Q: What does r2SCAN+rVV10 give for HfO₂ in the tetragonal P42/nmc phase (epitaxially strained to the (001) plane of the polar phase at -3% biaxial strain, in its own lowest-energy orientation)?
A: The average effective coordination number of Hf is 6.5, the mean Hf bond length is 2.120 Å, the average effective coordination number of O is 3.3 and the mean O bond length is 2.120 Å.

Task: estimate the r2SCAN+rVV10 result for Pca2₁ Hf₀.₅Zr₀.₅O₂ ((001) layer biaxially strained by -1%, one Hf₁₆Zr₁₆O₆₄ quasirandom cell, no configurational averaging).
Answer: average effective coordination number of Hf 6.8, mean Hf bond length 2.126 Å, average effective coordination number of Zr 6.8, mean Zr bond length 2.137 Å, average effective coordination number of O 3.4 and mean O bond length 2.130 Å